We ran r2SCAN meta-GGA on an O atom (bonded to 2 Ga and 1 Zn; 2.42 Å from the defect) at an O vacancy (charge +2; the missing O was bonded to 2 Ga and 2 Zn; nearest metals Zn at 2.1 Å, Ga at 2.3 Å, Ga at 2.4 Å, Zn at 2.4 Å and Ga at 2.9 Å) in reduced-density amorphous InGaZnO4 (ρ = 5.53 g cm⁻³) (remark: such values missed their lab check; a learned potential made the glass) and found that its ¹⁷O C_Q is 5.01 MHz and its electric-field-gradient (EFG) asymmetry η is 0.32.